1. orthorhombic Nb2Rh4ZnHg intermetallic [Cmmm]: HSE06 formation energy per atom -0.57 eV/atom
2. Na2Fe2OTe2 [I4/mmm]: LDA (remark: doubtful: it includes the strain energy of another functional's geometry) formation energy per atom -0.55 eV/atom
3. orthorhombic Mo2RuAl intermetallic [Immm]: HSE06 (remark: without LO-TO splitting) top zone-centre optical mode 350 1/cm
4. Ga2Al2BN5 [R3m]: r2SCAN+rVV10 electron band mass 0.42 m₀